First-principles data

Formula & Space group & Method & Result \\
\hline
Ba6AuGa2N & P21/c & r2SCAN & mean Bader charge on barium atoms 1.12 e; mean Bader charge on gold atoms -1.20 e; mean Bader charge on gallium atoms -1.82 e; mean Bader charge on nitrogen atoms -1.86 e \\
Ir$_{6}$NiRh & P4/mmm, tetragonal & r2SCAN & mean Bader charge on nickel atoms 0.42 e; mean Bader charge on rhodium atoms 0.19 e; mean Bader charge on iridium atoms -0.10 e \\